Calculated properties

Task: estimate the HSE06 hybrid DFT result for SrAcMgAsO$_6$ (space group P4$_2$/mmc).
Answer: calculated least direct gap 4.75 eV and calculated band gap with spin-orbit coupling 4.74 eV

Task: estimate the r2SCAN meta-GGA result for K$_6$Nb$_5$V$_5$O$_{28}$ (space group P31m).
Answer: magnetic moment 0.00 μB/atom

Q: What does r2SCAN meta-GGA give for interstitial He in Ti5Si3O (space group P63/mcm)?
A: The binding energy of one added He atom is -3.75 eV, the volume that one added He atom takes up is 10.4 Å³ and the change of the cell's net moment with one He atom added is 0.00 μB.

Q: What does HSE06 hybrid DFT give for KNaNb$_2$Te$_4$ (space group P2$_1$/m)?
A: The calculated band gap is 0.00 eV.

Task: estimate the r2SCAN meta-GGA result for Li$_2$Ba$_4$Si$_4$O$_{12}$Te (space group I$\bar{4}$2m).
Answer: shear modulus 32 GPa and Young's modulus 82 GPa

Task: estimate the r2SCAN meta-GGA result for YMoS$_3$ (space group R$\bar{3}$).
Answer: formation energy -1.36 eV/atom

Q: What does r2SCAN+U give for Cs16Li16Co7O29(BO3) (space group P1)?
A: The volume is 16.6 Å³/atom.

Task: estimate the r2SCAN meta-GGA result for Ir$_4$Ga$_3$Ge$_4$ (space group R$\bar{3}$m).
Answer: magnetic moment 0.00 μB/atom

Q: What does HSE06 hybrid DFT give for LiGdSi$_2$N$_4$ (space group Pca2$_1$)?
A: The calculated band gap is 4.38 eV.

Task: estimate the r2SCAN meta-GGA result for the (0001) surface of Pd5B2 (space group P-3m1).
Answer: work function 4.81 eV

Task: estimate the r2SCANh result for Li$_2$Ni$_5$O$_6$ (space group P$\bar{3}$m1) (remark: the magnetic order is undecided).
Answer: largest atomic moment 1.68 μB, magnetisation 0.00 T and lead of parallel spins over the best other order -95 meV per magnetic atom

Task: estimate the r2SCAN meta-GGA result for NaWO3 (space group Pm-3m).
Answer: formation energy -2.29 eV/atom

Task: estimate the r2SCAN meta-GGA result for Fe$_8$Ga(110) surface (space group I4/mmm) (remark: on the Fe side of (110), next to Fe).
Answer: barrier to splitting adsorbed N2 in r2SCAN 1.40 eV, barrier to splitting gaseous N2 in r2SCAN 0.30 eV, energy of N2's fragments side by side in r2SCAN -2.26 eV and transition-state energy for splitting N2 in r2SCAN 0.30 eV

Task: estimate the r2SCAN meta-GGA result for Bi$_5$Nb$_3$O$_{16}$ (space group P2).
Answer: volume 14.2 Å³/atom

Q: What does r2SCAN meta-GGA give for KSc2ThTe2 (space group P4/mmm)?
A: The formation energy is -0.94 eV/atom.

Task: estimate the r2SCAN meta-GGA result for interstitial He in EuF2 (space group Fm-3m).
Answer: binding energy of one added He atom -0.25 eV, volume that one added He atom takes up 2.1 Å³ and change of the cell's net moment with one He atom added 0.00 μB